crystal & symmetry & system & theory & remark & result \\
\hline
Si1 Ti1 & - & (010)-oriented slab, t ≈ 8 Å, outermost Ti atoms replaced with Hf & r2SCAN meta-GGA & - & N(E) within ~0.2 eV of E$_{F}$ 0.603 states/eV per atom \\
Fe2 Ni1 Ru1(110) & P4/mmm, no. 123 & 4.2 Å thick & DFT (PBE) & - & N(E) within ~0.2 eV of E$_{F}$ 1.435 states/eV per atom; spin polarisation near the Fermi level 5.62 %; highest spin moment of any atom 2.971 μ_B \\
C54 TiGe$_{2}$ & Fddd, no. 70 & - & DFT (PBE) & - & N(E) within ~0.2 eV of E$_{F}$ 0.374 states/eV per atom \\
Ag1 Co3(100) & Pmmn, no. 59 & 8.2 Å thick & DFT (PBEsol) & - & N(E) within ~0.2 eV of E$_{F}$ 1.061 states/eV per atom; spin polarisation near the Fermi level -74.89 %; highest spin moment of any atom 1.876 μ_B \\
Ta2TiC3 & Immm & (001) surface, 18.8 Å film & DFT (PBE) & - & N(E) within ~0.2 eV of E$_{F}$ 0.337 states/eV per atom \\
Nb2Mo3 & C2/m & - & DFT (PBEsol) & - & N(E) within ~0.2 eV of E$_{F}$ 0.539 states/eV per atom \\
VW & Cmmm & - & optB88-vdW & - & N(E) within ~0.2 eV of E$_{F}$ 0.900 states/eV per atom; Fermi velocity averaged over the Fermi surface 4.972 10⁵ m/s \\
TiPdSi2 & Pmc21 & - & DFT (PBEsol) & - & N(E) within ~0.2 eV of E$_{F}$ 0.432 states/eV per atom \\
Fe1 Sb2(010) & Pnnm, no. 58 & 9.6 Å thick & r2SCAN meta-GGA & doubtful & N(E) within ~0.2 eV of E$_{F}$ 0.402 states/eV per atom \\
4H-NbSe$_{2}$ & - & free-standing 2D crystal, 4-layer slab & DFT-LDA & - & N(E) within ~0.2 eV of E$_{F}$ 0.932 states/eV per atom \\
Ge1 Pt2 Si1(100) & Pmma, no. 51 & 9.9 Å thick & DFT (PBE) & - & N(E) within ~0.2 eV of E$_{F}$ 0.184 states/eV per atom \\
Ni1 Se2 Zn1(11-20) & R-3m, no. 166 & 3.6 Å thick & DFT-LDA & - & N(E) within ~0.2 eV of E$_{F}$ 1.214 states/eV per atom \\
Co1 Pt1 Si4(11-20) & R-3m, no. 166 & 5.8 Å thick & DFT (PBEsol) & - & N(E) within ~0.2 eV of E$_{F}$ 0.498 states/eV per atom \\
Nb1 Si6 Ta2(001) & C222, no. 21 & 13.1 Å thick & WC & - & N(E) within ~0.2 eV of E$_{F}$ 0.648 states/eV per atom \\
ZrTiN2 & R-3m & - & DFT (PBEsol) & - & N(E) within ~0.2 eV of E$_{F}$ 0.397 states/eV per atom \\
TaNbC2 & P-6m2 & (11-20) surface, 7.5 Å film & DFT-LDA & - & N(E) within ~0.2 eV of E$_{F}$ 0.421 states/eV per atom \\
WMo & Cmmm & (010) surface, 6.7 Å film & DFT (PBEsol) & doubtful & N(E) within ~0.2 eV of E$_{F}$ 0.945 states/eV per atom \\
Ge2 Hf3(100) & P4/mbm, no. 127 & 3.5 Å thick & DFT (PBEsol) & - & N(E) within ~0.2 eV of E$_{F}$ 1.412 states/eV per atom \\
PdNiSi2 & Pmn21 & (010) surface, 16.1 Å film & DFT (PBE) & - & N(E) within ~0.2 eV of E$_{F}$ 0.394 states/eV per atom \\
Cu2 Pt1(11-20) & P-3m1, no. 164 & 5.4 Å thick & DFT (PBEsol) & - & N(E) within ~0.2 eV of E$_{F}$ 0.419 states/eV per atom \\
Au1 Pd1 Sn8 & - & (010)-oriented slab, about 12 Å thick, orientation given in the ordered crystal's axes, with germanium in place of the outermost tin & r2SCAN meta-GGA & doubtful & N(E) within ~0.2 eV of E$_{F}$ 0.305 states/eV per atom \\
hexagonal close-packed Zr(0001) & - & 7.7 Å thick & PBEsol+SOC & - & N(E) within ~0.2 eV of E$_{F}$ 1.667 states/eV per atom \\
Al1 In4 N2 Sb3 & R3m, no. 160 & - & DFT (PBE) & doubtful & N(E) within ~0.2 eV of E$_{F}$ 0.217 states/eV per atom \\
CoNiCdGe & P4mm & (110) surface, 8.0 Å film & DFT (PBEsol) & - & N(E) within ~0.2 eV of E$_{F}$ 0.673 states/eV per atom \\
Mo2 Nb1 W1 & Cmmm, no. 65 & - & DFT (PBEsol) & - & N(E) within ~0.2 eV of E$_{F}$ 0.449 states/eV per atom; Fermi velocity averaged over the Fermi surface 7.453 10⁵ m/s; G$_{H}$ 118.0 GPa; E$_{Hill}$ 308.2 GPa; isotropic Poisson ratio (VRH) 0.305; longitudinal wave speed c$_{L}$ in a polycrystal 5.861 km/s \\
Ge1 Sb1 Zr1(101) & P4/nmm, no. 129 & 10.4 Å thick & DFT-LDA & - & N(E) within ~0.2 eV of E$_{F}$ 0.347 states/eV per atom \\
Co1 Ge1 Ni1 Si1(010) & P2$_{1}$/m, no. 11 & 4.9 Å thick & DFT (PBE) & - & N(E) within ~0.2 eV of E$_{F}$ 0.621 states/eV per atom \\
Rh1 Si1 & P2$_{1}$/c, no. 14 & - & DFT (PBE) & - & N(E) within ~0.2 eV of E$_{F}$ 0.099 states/eV per atom \\
Se6 Ta1 Ti2 & C2/m, no. 12 & free-standing 2D crystal, 2-layer slab & rev-vdW-DF2 & - & N(E) within ~0.2 eV of E$_{F}$ 0.455 states/eV per atom \\
Pt1 Sn1 & - & (10-10)-oriented slab, with a thickness of about 7 Å & DFT (PBEsol) & - & N(E) within ~0.2 eV of E$_{F}$ 0.470 states/eV per atom \\
Ge1 Ni1 Pt1 Si1(010) & Pmc2$_{1}$, no. 26 & 11.8 Å thick & DFT-LDA & - & N(E) within ~0.2 eV of E$_{F}$ 0.474 states/eV per atom \\
Au & I4/mmm & (001) surface, 5.7 Å film & DFT-LDA & doubtful & N(E) within ~0.2 eV of E$_{F}$ 0.317 states/eV per atom \\